DFT results

formula; symmetry; functional; magnetic moment per atom [μB per atom]
Rh3Sn2; P-3m1; r2SCAN meta-GGA; 0.00
Mg5ZrPd6; Immm, No. 71; r2SCAN meta-GGA; 0.00
Y2Ni4GaGe3; P-4m2, No. 115; r2SCAN+rVV10; 0.00
Pt6As; P4/mmm, No. 123; r2SCAN meta-GGA; 0.00